First-principles data

compound, system, theory, remark, result
Nb(110) with a terrace Cl coverage of 3.3 nm⁻², "etch step *NbOCl2 + *Cl → NbOCl3(g) (the Nb is an adatom, and takes Cl from the terrace), 1.23 nm² supercell", r2SCAN+rVV10, not checked against measurements, desorption energy of the gaseous product 4.94 eV; desorption energy of the gaseous product (from its lowest adsorbed form found) 5.49 eV
aminated monoclinic HfO2(001) surface carrying 3.8 μ-NH2 and 3.8 μ-OH groups per nm², "etch step *Hf + *NH2 + HF(g) → *Hf-F + NH3(g) (HF turning NH2 into NH3), 1.06 nm² supercell", r2SCAN+rVV10, "not checked against measurements; a better way to the gas may need less; the surface is metastable, as it has a lower form", desorption energy of the gaseous product 1.24 eV
"otherwise clean Si(001)-2×1, with one Ge atom just under the site", "reaction H* + H* → H2(g) (recombinative desorption) at neighbouring atoms of two dimers in one row (Si-H and Si-H), 2.36 nm² cell", HSE06-D3(BJ)//r2SCAN+rVV10, not checked against measurements; a bare dimer is flat rather than buckled in some state; includes a rearrangement after desorption, desorption energy of the gaseous product -0.23 eV
α-cristobalite SiO2(101) surface with a single-silanol density of 4.9 nm⁻², "reaction O-Hf(NEtMe)3* + H2Se → O-Hf(NEtMe)2(SeH)* + HNEtMe (co-reactant's ligand exchange; following O-H* + Hf(NEtMe)4 → O-Hf(NEtMe)3* + HNEtMe; the grafted Hf is bonded to one O and one OH of the surface), 1.63 nm² supercell", HSE06-D3(BJ)//r2SCAN+rVV10, not checked against measurements; includes a rearrangement after desorption; other bonds change too, desorption energy of the gaseous product -0.67 eV
"otherwise clean, 2×1-reconstructed (001) face of silicon with rebonded steps of type SB", "reaction CH3* + H* → CH4(g) (recombinative desorption) at two neighbouring rebonded atoms at a step's foot (Si-CH3 and Si-H), 4.73 nm² supercell", r2SCAN+rVV10, "not checked against measurements; other bonds change too; the steps were kept buckled, though a level form with spins is lower in some methods", desorption energy of the gaseous product 0.16 eV
"hydroxylated α-Al2O3(0001), with 15.3 bridging OH per nm²", "reaction O-H* + Ru(EtCp)2 → O-Ru(EtCp)* + EtCpH (first ligand exchange), 1.37 nm² cell", HSE06-D3(BJ)//r2SCAN+rVV10, not checked against measurements; includes a rearrangement after desorption, desorption energy of the gaseous product -0.82 eV
Ir(111) with a terrace Br coverage of 1.0 nm⁻², "etch step *Ir + *Br → IrBr(g) (the Ir is an adatom, and takes Br from the terrace), 1.02 nm² supercell", rev-vdW-DF2//r2SCAN+rVV10, not checked against measurements; the open-shell product is less sure, desorption energy of the gaseous product 5.42 eV; desorption energy of the gaseous product (from its lowest adsorbed form found) 5.87 eV
"β-Si3N4 (0001) surface with NH2 and NH densities of 6.0 and 6.0 nm⁻², respectively", "reaction N-H* + ZrCp(NMe2)3 → N-Zr(C5H5)(NMe2)2* + HNMe2 (first ligand exchange), 1.50 nm² supercell", r2SCAN+rVV10, not checked against measurements; includes a rearrangement after desorption, desorption energy of the gaseous product -0.31 eV
Re(0001) with a terrace Br coverage of 1.0 nm⁻², "etch step *ReBr2 + *Br → ReBr3(g) (the Re is an adatom, and takes Br from the terrace), 1.05 nm² supercell", rev-vdW-DF2//r2SCAN+rVV10, not checked against measurements; the open-shell product is less sure, desorption energy of the gaseous product 5.70 eV; desorption energy of the gaseous product (from its lowest adsorbed form found) 5.84 eV
otherwise clean Ge(001)-2×1 with one C atom as the first atom's dimer partner, "reaction H* + H* → H2(g) (recombinative desorption) at neighbouring atoms of two dimers in one row (Ge-H and Ge-H), 2.56 nm² supercell", RPBE//r2SCAN+rVV10, not checked against measurements; a structure isn't fully relaxed; includes a rearrangement after desorption; its electronic state is in doubt, desorption energy of the gaseous product -0.60 eV
Pt(111) with a terrace F coverage of 8.4 nm⁻², "etch step *PtF4 + *F → PtF5(g) (the Pt is an adatom, and takes F from the terrace), 1.07 nm² supercell", RPBE//r2SCAN+rVV10, not checked against measurements; the open-shell product is less sure, desorption energy of the gaseous product (from its lowest adsorbed form found) 0.91 eV
"AlN (10-10) surface, no adsorbates", "etch step *NH2 + *NH → *N + NH3(g) (NH3 forming from NH2 and a neighbouring NH; once the site has reacted with 3 HF), 0.93 nm² supercell", RPBE//r2SCAN+rVV10, not checked against measurements; a better way to the gas may need less, desorption energy of the gaseous product 1.15 eV
fluorinated anatase TiO2(101) surface bearing 10.3 F per nm², "ligand transfer F* + SiCl2(CH3)2 → Cl* + SiFCl(CH3)2, which hands Cl to a top Ti atom (originally bonded to 4 O and 2 F), 1.16 nm² supercell", HSE06-D3(BJ)//r2SCAN+rVV10, not checked against measurements; includes a rearrangement after desorption, desorption energy of the gaseous product -0.39 eV
bare (10-10)-oriented GaN substrate, "etch step (*N)2(*NCl)GaCl → the surface without it + GaCl(g) (GaCl leaving; once the site has reacted with 1 Cl2), cell area 0.99 nm²", rev-vdW-DF2//r2SCAN+rVV10, not checked against measurements; the product is barely a minimum, desorption energy of the gaseous product 2.57 eV
Mo(110) with a terrace Cl coverage of 5.4 nm⁻², "etch step *MoCl3 + *Cl → MoCl4(g) (the Mo is an adatom, and takes Cl from the terrace), 1.12 nm² supercell", r2SCAN+rVV10, not checked against measurements; a structure isn't fully relaxed; the open-shell product is less sure, desorption energy of the gaseous product 5.02 eV
Ge(110)-Cl surface, "reaction P(SiH3)3(g) + Cl* → P(SiH3)2* + SiH3Cl(g) (exchange with a surface group; the two bonds swap partners) at a surface Ge atom, 1.36 nm² supercell", r2SCAN+rVV10, not checked against measurements; includes a rearrangement after desorption; includes the strain of a crowded layer, desorption energy of the gaseous product -1.87 eV
4H-SiC(0001) slab with the remaining surface sites capped by H atoms, "reaction CH3* + H* → CH4(g) (recombinative desorption) at two neighbouring top atoms (Si-CH3 and Si-H), cell area 0.98 nm²", r2SCAN+rVV10, not checked against measurements; includes a rearrangement after desorption, desorption energy of the gaseous product -0.30 eV
"hydroxylated m-ZrO2 (001) surface, bridging OH density 7.5 nm⁻²", "etch step *Zr + *OH + HF(g) → *Zr-F + H2O(g) (HF turning OH into H2O), 1.07 nm² supercell", rev-vdW-DF2//r2SCAN+rVV10, not checked against measurements; a better way to the gas may need less, desorption energy of the gaseous product 0.50 eV
Ru(0001) with a terrace Cl coverage of 1.0 nm⁻², "etch step *RuCl3 + *Cl → RuCl4(g) (the Ru is an adatom, and takes Cl from the terrace), 1.01 nm² supercell", r2SCAN+rVV10, not checked against measurements; a structure isn't fully relaxed; the open-shell product is less sure, desorption energy of the gaseous product (from its lowest adsorbed form found) 6.67 eV
"adsorbate-free, TiO2-terminated (001) slab of tetragonal SrTiO3", "etch step *OH + *OH → *O + H2O(g) (H2O forming from OH and a neighbouring OH; once the site has reacted with 2 HF), 1.21 nm² supercell", RPBE//r2SCAN+rVV10, not checked against measurements, desorption energy of the gaseous product -0.07 eV
hydroxylated β-Ga2O3(010) with a terminal-OH coverage of 5.8 per nm² and a bridging-OH coverage of 5.8 per nm², "reaction O-H* + O-Sn(NMe2)3* → (O)2Sn(NMe2)2* + HNMe2 (later ligand exchange; following O-H* + Sn(NMe2)4 → O-Sn(NMe2)3* + HNMe2; the grafted Sn is bonded to one O and one OH of the surface), 1.37 nm² supercell", r2SCAN+rVV10, not checked against measurements, desorption energy of the gaseous product 1.66 eV
"TiN(111), with a full layer of NH in the places of the next N", "reaction N-H* + Hf(NMe2)4 → N-Hf(NMe2)3* + HNMe2 (first ligand exchange), 0.93 nm² supercell", RPBE//r2SCAN+rVV10, not checked against measurements; includes a rearrangement after desorption, desorption energy of the gaseous product -1.43 eV
Cl-terminated Si(001)-(2×1) with one subsurface P atom directly below the reaction site, "reaction H(g) + Cl* → HCl(g) (abstraction by a radical) at a surface Si atom, 2.36 nm² supercell", HSE06-D3(BJ)//r2SCAN+rVV10, not checked against measurements, desorption energy of the gaseous product 0.15 eV